{"formula": "monoclinic NaSbSe2", "sg": "No. 15", "xc": "r2SCAN+rVV10", "atomic volume [Å^3/atom]": 26.4}
{"formula": "cubic Th3SnN", "sg": "No. 221", "xc": "r2SCAN meta-GGA", "E_f [eV per atom]": -0.90}
{"formula": "tetragonal NiPd2Be3", "sg": "No. 123", "xc": "r2SCAN meta-GGA", "intrinsic resistivity at 300 K [μΩ-cm]": 8.0}
{"formula": "orthorhombic Cs2Hg3Se4", "sg": "No. 72", "xc": "an optimally tuned hybrid (PBE-based, with a spin-orbit correction)", "computed direct–fundamental bandgap difference (optimally tuned hybrid functional) [eV]": 0.00}
{"formula": "cubic BAs", "sg": "F-43m", "xc": "DD-r2SCANH with spin-orbit coupling", "minimum direct energy gap less the fundamental gap with the dielectric-dependent hybrid DD-r²SCANH [eV]": 2.01}
{"formula": "RaIrSb", "sg": "P213", "xc": "r2SCAN meta-GGA", "crystal density [g/cc]": 9.85, "formation energy with respect to competing phases [meV per atom]": 50, "E_coh [eV per atom]": 4.41, "total density of states (TDOS) at E_F [per eV per atom]": 0.24}
{"formula": "tetragonal sodium orthovanadate", "sg": "No. 114", "xc": "r2SCAN meta-GGA", "magnetic moment per atom [μB/atom]": 0.00}
{"formula": "ErAg2In", "sg": "Fm-3m", "xc": "r2SCAN meta-GGA", "crystal density [g/cc]": 10.08, "formation energy with respect to competing phases [meV per atom]": -30, "total density of states (TDOS) at E_F [per eV per atom]": 0.33}
{"formula": "monoclinic RbPt2B2", "sg": "No. 12", "xc": "DFT (PBEsol)", "atomic volume [Å^3/atom]": 20.8}
{"formula": "hexagonal RbOs2O8I", "sg": "No. 194", "xc": "r2SCAN+rVV10", "magnetic moment per atom [μB/atom]": 0.00}
{"formula": "YbAl2", "sg": "Fd-3m", "xc": "isotropic Eliashberg theory in PBEsol", "superconducting transition temperature from isotropic Eliashberg theory [K]": 0.0}
{"formula": "orthorhombic Si(NH2)2", "sg": "No. 36", "xc": "the Bethe-Salpeter equation (on r2SCAN's bands)", "Bethe-Salpeter binding energy E_b of the first singlet exciton [eV]": 0.718, "energy separation from S_1 to the first bright excitonic state [meV]": 0.000, "E(first non-dark singlet) − E(S_1) [meV]": 0.000, "total oscillator strength per unit volume of the lowest-energy bright exciton [per nm³]": 2.63, "polarization-maximized oscillator strength of the lowest bright excitonic transition [per nm³]": 7.9, "exciton singlet–triplet splitting [meV]": 195.8}
{"formula": "NbVO5", "sg": "Pmn21", "xc": "r2SCAN meta-GGA", "high-frequency dielectric constant": 5.10}
{"formula": "orthorhombic Mg2B3C", "sg": "No. 25", "xc": "r2SCAN meta-GGA", "photon-energy span of the optically clear window above the lowest-lying plasmon mode [eV]": 1.87, "width of the hyperbolic energy window [eV]": 0.00, "CIELAB chroma": 16, "lightness index L*": 70, "CIELAB red–green component": 8, "b* (yellowness/blueness)": 14}
{"formula": "D022 hafnium trialuminide", "xc": "DFT (PBEsol)", "logarithmic average phonon frequency ω_log [meV]": 23.2, "product λ⟨ω²⟩ of EPC constant and mean square phonon frequency [meV²]": 159}
{"formula": "Ta5Ga3", "sg": "I4/mcm", "xc": "a learned potential, quasi-harmonic to first order, on a structure that the potential relaxed and DFT didn't", "axial thermal expansivity (1/c)(dc/dT) at room temperature from an ML potential [10⁻⁶/K]": 10.4}